amorphous In-Zn oxide (In:Zn = 5:1), In atom (bonded to 5 O; to 6 O without the defect; 2.46 Å from the defect) at an O vacancy holding one H (charge +1; as H on metal; the missing O was bonded to 4 In; nearest metals In at 2.0 Å, In at 2.3 Å, In at 2.5 Å, In at 2.9 Å and Zn at 3.4 Å) | HSE06 on r²SCAN geometries (remark: such values missed their lab check, which had only other elements; a learned potential made the glass) | quadrupole coupling constant C_Q of ¹¹⁵In -270 MHz
amorphous indium zinc oxide with an atomic In:Zn ratio of 2:1, In atom (bonded to 6 O; 3.71 Å from the defect) at an O vacancy holding one H (charge -1; as H on metal; the missing O was bonded to 2 In and 1 Zn; nearest metals In at 1.4 Å, In at 2.0 Å, Zn at 3.1 Å, Zn at 3.2 Å and In at 3.7 Å) | r²SCAN (remark: such values missed their lab check, which had only other elements; a learned potential made the glass; metals trap two of the electrons, and in HSE06 such forms are almost never as stable as charge +1; includes a lasting rearrangement of the glass) | quadrupole coupling constant C_Q of ¹¹⁵In 204 MHz | quadrupolar asymmetry parameter η_Q 0.17
amorphous In-Ga-Zn oxide (In:Ga:Zn = 3:1:1), In atom (bonded to 6 O; 3.92 Å from the defect) at an O vacancy with one H 4.0 Å away (charge -1; as H on metal; the missing O was bonded to 2 In and 2 Zn; the metals nearest to the vacant site are Ga at 1.6 Å, In at 1.6 Å, Zn at 2.1 Å, Ga at 3.2 Å and Zn at 3.4 Å) | LAK on r²SCAN geometries (remark: such values missed their lab check, which had only other elements; a learned potential made the glass; it may ionize in a larger cell; metals trap two of the electrons, and in HSE06 such forms are almost never as stable as charge +1) | quadrupole coupling constant C_Q of ¹¹⁵In 158 MHz
amorphous indium gallium oxide with an atomic In:Ga ratio of 2:1, In atom (bonded to 5 O and 1 H; to 6 O without the defect; 2.03 Å from the defect) at an O vacancy holding one H (charge +1; as H on metal; the missing O was bonded to 2 In and 1 Ga; nearest metals Ga at 1.9 Å, In at 2.1 Å, In at 2.4 Å, Ga at 3.0 Å and In at 3.1 Å) | HSE06 on r²SCAN geometries (remark: such values missed their lab check, which had only other elements; a learned potential made the glass) | quadrupole coupling constant C_Q of ¹¹⁵In 191 MHz